DFT results

With vdW-DF-C09, we obtain for orthorhombic Cd5Hg2S6Se (Imm2) ([100] axis strained uniaxially by +1%) a theoretical bandgap of 0.40 eV.

Calculations on orthorhombic ordered In0.25Al0.75As (Pmm2) with r²SCAN+D3(BJ) yield a theoretical bandgap of 1.70 eV.

With HSE06+D3, we obtain for orthorhombic sulphur dioxide (P212121) (shear strain of +1.5% between the [001] and [010] directions) a theoretical bandgap of 4.49 eV.

With CAM-B3LYP, we obtain for rhombohedral ordered Mg0.4Zn0.6S0.6Te0.4 (R3m) (+2% axial strain along [1-100] at fixed cross-section) (remark: doubtful: the k-mesh, or the interpolation on it, may be too coarse) a theoretical bandgap of 4.79 eV.

With HSEsol, we obtain for trigonal O6SbTeTl (P312) ((0001) plane strained biaxially by +2%) a theoretical bandgap of 2.44 eV.

With PBE0-1/3+SOC, we obtain for tetragonal ordered Mg0.2Zn0.8Te (I-4m2) a theoretical bandgap of 3.18 eV.

Calculations on orthorhombic Si2TaW (Amm2) with HSE03 yield a theoretical bandgap of 0.00 eV.

With HSE06, we obtain for K2NiF4-type dicalcium silicate a theoretical bandgap of 6.14 eV.